Calculated properties

formula; system; functional; remark; EA_ad [eV]; vertical photodetachment energy of the anion [eV]
gaseous LaO; name: lanthanum monoxide; PBE0-D3(BJ)//ωB97X-D3(BJ); "not checked against measurements; the ion may have a lower form"; 0.89; 0.99